Computed values

When the reaction Mo(cht)(CO)3 → Mo(cht)(CO)2* + CO (Mo(cht)(CO)3 = tricarbonyl(cycloheptatriene)molybdenum) at a full inhibitor layer of acetic acid (bound by AcOH + OH* → C2H3O2* + H2O; 3.4 per nm²), less one molecule per cell, on amorphous SiO$_2$ with 4.1 OH per 100 Å² of surface (1.45 nm² cell, gas at 10 Pa) is calculated with transition-state theory on ωB97M-V//r2SCAN+rVV10 (remark: not checked against measurements; from a constrained structure, not a true saddle; one patch of a glass that a learned potential made; the slab has a lower form; with estimated vibrations), the log10 of the forward rate constant from the adsorbed state (s⁻¹) at 250 °C is -7.7.